InAlN2 (R-3m) (+0.8% biaxial strain in the (11-20) plane) was studied in PBEsol, where its energy relative to the unstrained cell equals 1.751 meV/atom and its mean in-plane stress, positive in tension equals 3.649 GPa.
palladium(IV) oxide (P6_3mc, No. 186) ((0001) biaxial strain, ε = +0.5%) was studied in r²SCAN+D3(BJ), where its energy relative to the unstrained cell equals 0.624 meV/atom and its mean in-plane stress, positive in tension equals 1.888 GPa.